Computed values

clean amorphous HfO$_2$, reaction [C6H7N]* + HfCl4 → [C6H7N]·HfCl4* at a full inhibitor layer of aniline (bound by aniline → C6H6N* + H*; 1.7 per nm²), surface cell area 1.19 nm² by optB88-vdW//r2SCAN+rVV10 (remark: not checked against measurements; one patch of a glass that a learned potential made) -> reaction energy from the separated reactants to the adsorbed products -1.61 eV, reaction energy to the fully separated products, referenced to the separated reactants 1.25 eV